Calculated properties

[r2SCAN] Ce2Ni7-type Y₂Ni₇: yttrium 4d occupation number per atom = 2.3, mean energy of the filled yttrium 4d states measured from the Fermi level = -2.70 eV, nickel 3d occupation number per atom = 8.8, mean energy of the filled nickel 3d states measured from the Fermi level = -1.96 eV
[r2SCAN] Al3 Ca1 Pt2 (C2/m, #12): platinum 5d occupation number per atom = 9.1, mean energy of the filled platinum 5d states measured from the Fermi level = -3.99 eV, aluminum 3p occupation number per atom = 2.3, mean energy of the filled aluminum 3p states measured from the Fermi level = -3.66 eV
[r2SCAN] AgAu4In (Cmmm): silver 4d occupation number per atom = 9.9, mean energy of the filled silver 4d states measured from the Fermi level = -4.66 eV, gold 5d occupation number per atom = 9.7, mean energy of the filled gold 5d states measured from the Fermi level = -4.53 eV, indium 5s occupation number per atom = 1.3, mean energy of the filled indium 5s states measured from the Fermi level = -6.31 eV
[r2SCAN] Mn1 Ru2 Zr1 (P4/mmm, #123): zirconium 4d occupation number per atom = 3.0, mean energy of the filled zirconium 4d states measured from the Fermi level = -2.90 eV, manganese 3d occupation number per atom = 5.4, mean energy of the filled manganese 3d states measured from the Fermi level = -2.87 eV, ruthenium 4d occupation number per atom = 7.4, mean energy of the filled ruthenium 4d states measured from the Fermi level = -2.40 eV
[r2SCAN] Ba2SrTeO6 (R-3): barium 5p occupation number per atom = 5.9, centroid of the occupied Ba 5p PDOS (E_VBM = 0) = -10.73 eV, tellurium 5s occupation number per atom = 0.7, centroid of the occupied Te 5s PDOS (E_VBM = 0) = -8.36 eV, tellurium 5p occupation number per atom = 1.2, centroid of the occupied Te 5p PDOS (E_VBM = 0) = -4.49 eV
[r2SCAN+rVV10] C₇H₁₂Ag₃N₃O₆S (P1̄, #2): nitrogen 2p occupation number per atom = 4.4, centroid of the occupied N 2p PDOS (E_VBM = 0) = -6.32 eV, hydrogen 1s occupation number per atom = 0.5, centroid of the occupied H 1s PDOS (E_VBM = 0) = -7.26 eV, sulfur 3p occupation number per atom = 1.5, centroid of the occupied S 3p PDOS (E_VBM = 0) = -7.58 eV
[r2SCAN+rVV10] Br4 F2 K2 Nb1 (C2/m, #12): potassium 3p occupation number per atom = 6.0, centroid of the occupied K 3p PDOS (E_VBM = 0) = -13.57 eV, niobium 4d occupation number per atom = 3.0, centroid of the occupied Nb 4d PDOS (E_VBM = 0) = -3.88 eV, bromine 4p occupation number per atom = 5.5, centroid of the occupied Br 4p PDOS (E_VBM = 0) = -2.90 eV
[r2SCAN+rVV10] C12H12CuN12 (C2/c): copper 3d occupation number per atom = 9.4, centroid of the occupied Cu 3d PDOS (E_VBM = 0) = -2.12 eV, carbon 2p occupation number per atom = 2.7, centroid of the occupied C 2p PDOS (E_VBM = 0) = -5.61 eV, nitrogen 2p occupation number per atom = 3.3, centroid of the occupied N 2p PDOS (E_VBM = 0) = -4.97 eV
[r2SCAN] VSnSb (Fmmm): vanadium 3d occupation number per atom = 4.0, mean energy of the filled vanadium 3d states measured from the Fermi level = -1.91 eV, tin 5s occupation number per atom = 1.5, mean energy of the filled tin 5s states measured from the Fermi level = -7.32 eV, tin 5p occupation number per atom = 2.7, mean energy of the filled tin 5p states measured from the Fermi level = -3.41 eV
[r2SCAN+U] TlPbUBr6 (P-31c): thallium 6s occupation number per atom = 2.0, centroid of the occupied Tl 6s PDOS (E_VBM = 0) = -5.16 eV, thallium 6p occupation number per atom = 0.7, lead 6s occupation number per atom = 2.0, centroid of the occupied Pb 6s PDOS (E_VBM = 0) = -8.09 eV, lead 6p occupation number per atom = 1.3
[r2SCAN+rVV10] C₈H₁₄CdCl₂N₆O₂ (P1̄, #2): nitrogen 2p occupation number per atom = 3.7, centroid of the occupied N 2p PDOS (E_VBM = 0) = -4.67 eV, hydrogen 1s occupation number per atom = 0.6, centroid of the occupied H 1s PDOS (E_VBM = 0) = -5.62 eV, chlorine 3p occupation number per atom = 5.7, centroid of the occupied Cl 3p PDOS (E_VBM = 0) = -1.10 eV
[r2SCAN+U] trirutile V₂WO₆: vanadium 3d occupation number per atom = 3.1, centroid of the occupied V 3d PDOS (E_VBM = 0) = -2.30 eV, tungsten 5d occupation number per atom = 2.9, centroid of the occupied W 5d PDOS (E_VBM = 0) = -6.12 eV, oxygen 2p occupation number per atom = 4.9, centroid of the occupied O 2p PDOS (E_VBM = 0) = -4.41 eV
[r2SCAN] Co2 Hf5 Pt1 (I4/mcm, #140): hafnium 5d occupation number per atom = 3.1, mean energy of the filled hafnium 5d states measured from the Fermi level = -2.28 eV, cobalt 3d occupation number per atom = 7.9, mean energy of the filled cobalt 3d states measured from the Fermi level = -2.05 eV, platinum 5d occupation number per atom = 8.7, mean energy of the filled platinum 5d states measured from the Fermi level = -4.46 eV
[r2SCAN] CuMo2SbO8 (C2/c): copper 3d occupation number per atom = 9.5, centroid of the occupied Cu 3d PDOS (E_VBM = 0) = -1.02 eV, molybdenum 4d occupation number per atom = 3.4, centroid of the occupied Mo 4d PDOS (E_VBM = 0) = -6.02 eV, antimony 5s occupation number per atom = 1.6, centroid of the occupied Sb 5s PDOS (E_VBM = 0) = -7.14 eV
[r2SCAN] Ag2 Sn2 Sr1 (I4/mmm, #139): silver 4d occupation number per atom = 9.8, mean energy of the filled silver 4d states measured from the Fermi level = -5.00 eV, tin 5s occupation number per atom = 1.6, mean energy of the filled tin 5s states measured from the Fermi level = -7.46 eV, tin 5p occupation number per atom = 3.4, mean energy of the filled tin 5p states measured from the Fermi level = -2.41 eV
[r2SCAN] Al2 Ir1 La1 (R3̄m, #166): aluminum 3p occupation number per atom = 2.1, mean energy of the filled aluminum 3p states measured from the Fermi level = -2.92 eV